Nb2O2F3 (C2/c), (001) surface, 10.7 Å film by hybrid DFT (HSE06) → calculated smallest direct gap 1.084 eV
CsLiMgS2 (I-4m2) by r²SCAN+D4 → calculated smallest direct gap 3.991 eV